Computed values

ordered SnS0.5Se0.5 (R-3m, No. 166) / GGA-PBEsol / D_calc: 5.798 g/cm3 / ⟨dNN⟩: 2.902 Å / lattice parameter a: 4.136 Å / cell parameter along the c axis: 20.21 Å / average distance from the Sn site to its 6 nearest neighbors: 2.923 Å
K2Sn2Se5 (C2/c), -1% biaxial strain in the (010) plane / PBE0@PBE / calculated band gap Eg: 2.30 eV